| crystal | space group | theory | result | observed |
|---|---|---|---|---|
| La2SiSn | No. 38 | r²SCAN | electron occupation of the 5p subshell per tin atom 2.7; barycentre of the filled part of the Sn 5p band referenced to the Fermi energy -2.19 eV; electron occupation of the 3p subshell per silicon atom 2.8; barycentre of the filled part of the Si 3p band referenced to the Fermi energy -2.32 eV | - |
| CoO3Ra | No. 194 | r2SCAN+U | magnetization M 0.00 μB per atom | - |
| Al2CaPd4Zn | No. 166 | r²SCAN | density of states at the Fermi level 0.36 per eV per atom | - |
| SrPdZn | Pnma | r²SCAN | ε_2^inter(3 eV) 7.2; ε_2^inter(5 eV) 2.8 | - |
| ZrCoP | P21/m | r²SCAN | average atomic basin volume of zirconium from Bader analysis 12.7 Å³; average atomic basin volume of cobalt from Bader analysis 12.0 Å³; average atomic basin volume of phosphorus from Bader analysis 16.8 Å³ | - |
| tantalum diantimonide | No. 140 | r²SCAN | ε_1 at 633 nm 13; imaginary part of the dielectric function at 633 nm 24 | - |
| AlCaGaZn2 | No. 119 | r²SCAN | ε_2^inter(3 eV) 18; ε_2^inter(5 eV) 4.9 | - |
| SnNbSe2 | P63/mmc | r²SCAN | lightness (L*) 70; a* coordinate in CIELAB color space 4; CIE b* -3; C* 5 | - |
| Ba3NbF10 | Cmcm | r²SCAN | B/G ratio 2.39; longitudinal wave speed c_L 4.47 km s⁻¹; transverse speed of sound 2.32 km s⁻¹; average sound velocity 2.59 km s⁻¹; θ_Debye 308 K; minimum phonon thermal conductivity 0.81 W m-1 K-1 | - |
| rock-salt gallium nitride | - | r²SCAN | electron effective mass for density of states calculations 0.54 mₑ; effective conduction band density of states (300 K) 1e+19 cm^-3; hole effective mass 0.63 mₑ; density of states effective mass of holes 5.8 mₑ; effective density of states for holes at T = 300 K 3.5e+20 cm^-3; energy separation between the two highest valence bands 0.94 eV | GaN (wurtzite, P63mc): hole mass = 0.8 m_e (approximate) |
| F4Ra | No. 166 | r²SCAN | electron effective mass for density of states calculations 21 mₑ; effective conduction band density of states (300 K) 2.4e+21 cm^-3; hole effective mass 0.98 mₑ; density of states effective mass of holes 14 mₑ; effective density of states for holes at T = 300 K 1.4e+21 cm^-3; energy separation between the two highest valence bands 0.16 eV | - |
| Al3Ba4F4O20P4Ti | No. 2 | r²SCAN | enthalpy of formation -3.02 eV/atom | - |
| Ba2PtSi | No. 160 | r2SCAN+rVV10 | average Ba Bader charge 0.86 e; average Pt Bader charge -1.52 e; average Si Bader charge -0.19 e | - |
| Fe12Ti | No. 139 | r²SCAN | average volume per atom 12.6 Å³ per atom | - |
| AuI5K2O15 | No. 36 | r²SCAN | average atomic basin volume of potassium from Bader analysis 20.3 Å³; average atomic basin volume of gold from Bader analysis 19.9 Å³; average atomic basin volume of iodine from Bader analysis 16.3 Å³; average atomic basin volume of oxygen from Bader analysis 16.5 Å³ | - |
| CCl4CuGaO | No. 2 | r2SCAN+rVV10 | electron effective mass m_e* at 5° from a 1.0 mₑ; effective electron mass at 17° to the b* axis 2.1 mₑ; m_e* at 19° from c 11 mₑ | - |
| MgO12S3Sn | No. 161 | r2SCAN shifted to the HSE06 gap | direct optical absorption onset E_onset at 1 μm⁻¹ 5.07 eV; calculated energy difference ΔE (absorption onset minus band gap) 0.47 eV; direct optical absorption onset E_onset at 10 μm⁻¹ 7.34 eV; linear absorption coefficient (direct transitions, 589 nm) 0.00 per μm; ideal solar conversion efficiency of a 0.5 micron thick PV cell without phonon-assisted absorption 0.0 % | - |
| CoNiSi | No. 62 | r²SCAN | resistivity–mean free path product along the worst axis 19.4 ×10⁻¹⁶ Ω m²; spin polarization of the current 18 % | - |
| GaMg14Sn | No. 38 | r²SCAN | main component V_zz of the EFG tensor at Ga 4.66 ×10²¹ V/m²; Ga quadrupolar asymmetry parameter η_Q 0.08; Ga NQCC (absolute value) 19.3 MHz; highest Ga NQR frequency 9.64 MHz | - |
| BiCe3K4Se8 | No. 166 | r2SCAN+rVV10 | calculated E_g 0.92 eV | - |
| La3PdRh8 | No. 166 | r²SCAN | ε_2^inter(0.5 eV) 77; ε_2^inter(0.75 eV) 46; ε_2^inter(1 eV) 45; ε_2^inter(1.25 eV) 44; ε_2^inter(1.5 eV) 43; ε_2^inter(2 eV) 28 | - |
| RbMnAuTe2 | Cmme | HSE06 | calculated E_g (direct) 2.50 eV; calculated band-gap energy (incl. SOC) 2.29 eV | - |
| Ag2F6V | No. 136 | HSE06 | calculated E_g 2.88 eV | - |
| Rh2CoGa | P4/mmm | r²SCAN | logarithmic derivative of the magnetic moment with respect to volume 0.25; bulk modulus (K) 216 GPa | - |